Q: What does rev-vdW-DF2 give for dissociation of adsorbed NiCl₂ into NiCl* and Cl* on Ni-terminated δ-Ni₂Si(100) (lattice parameters b < a < c) bearing 9.6 O atoms per nm² (slab area 1.05 × 10⁻¹⁴ cm² per cell) (remark: the layer has a lower arrangement that the search missed; the barrier may be too high, as the path starts above the reactants' lowest state; the surface itself rearranges; the layer rearranges into a higher form than its reference, and a lower one may exist; may include a further rebuilding of the surface; the saddle is mainly another motion than the bond's breaking)?
A: The Ni-Cl distance in the transition state (breaking bond) is 2.35 Å, the magnitude of the transition state's imaginary frequency (rigid slab) is 9 cm-1, the net Bader charge on the adsorbate in the transition state is -0.36 e and the zero-point correction to the forward barrier is 0.00 eV.